DFT results

We ran hybrid DFT (HSE06) on the (10-10) facet of FeAl6Si2 in P-62m (17.3 Å film) (remark: doubtful: it includes the strain energy of another functional's geometry) and found that its surface energy is 0.85 J/m².